First-principles data

DFT-PBE predicts that In<sub>5</sub>P<sub>4</sub>As in I-4m2 has a formation energy of -0.24 eV per atom. DFT-PBEsol predicts that B3 zinc oxide (-4.5% equibiaxial strain in (110), other strain components zero) has a mean distance to the nearest neighbour of 1.912 Å, a shortest distance from O to its first shell of neighbours of 1.912 Å and a longest distance from O to its first shell of neighbours of 1.921 Å. SCAN predicts that rock-salt calcium selenide (-0.75% axial strain in the [110] direction) has a volume of 25.9 Å³ per atom. PBE+D3(BJ) predicts that indium monotelluride (InTe) in P-6m2 (remark: without LO-TO splitting) has a highest zone-center phonon of 202 cm⁻¹.